Calculated properties

[PBEsol on HSE06 geometries] wurtzite aluminum nitride [P6_3mc, hexagonal], complex of a Ca-for-Al substitution and a Zn-for-Al substitution, q = +1, S = 3/2, approximate Cs symmetry (remark: a state with opposed spins is lower; the ground state is unsure): net spin magnetization summed over all Al sites = 0.05 electrons, net spin magnetization summed over all Ca sites = 0.10 electrons, net spin magnetization summed over all N sites = 2.78 electrons, net spin magnetization summed over all Zn sites = 0.07 electrons